Simulation summary

orthorhombic Mn3Se2S4 (Pbca, No. 61) / DFT (r2SCAN) / cell volume per atom 19.7 Å^3/atom
cubic Laves phase LuCo2 (Fd-3m) / DFT (r2SCAN) / maximum on-site magnetic moment 1.50 Bohr magnetons / saturation magnetic polarisation Js 0.58 T / absolute DOS spin polarization at EF 69 % / ferromagnetic stabilization energy relative to the lowest competing magnetic order 63 meV per magnetic atom